HSE06 gives Mn3Pt5 in P2/m a calculated band-gap energy of 0.0 eV.
WC gives TiCoSi in Pnma (+2% uniaxial strain along [100]) a calculated band-gap energy of 0.0 eV.
vdW-DF gives BaAgPbGa2 in Imm2 a calculated band-gap energy of 0.0 eV.
r2SCAN+D3(BJ) predicts that B4NP2As in Pmm2 (at 3 GPa) has a calculated band-gap energy of 0.0 eV.
HSE06 predicts that RbLiSiF6 in P312 has a calculated band-gap energy of 9.3 eV.
HSE06 predicts that Ba3NiO4 in R-3c (-0.5% biaxial strain in the (0001) plane) has a calculated band-gap energy of 3.4 eV.
HSE12 gives Pb3ZnTe4 in R-3m (on the lattice of Pb3CdTe4) a calculated band-gap energy of 0.6 eV.
PBEsol+SOC gives NdPt2Zn3 in P6/mmm a calculated band-gap energy of 0.0 eV.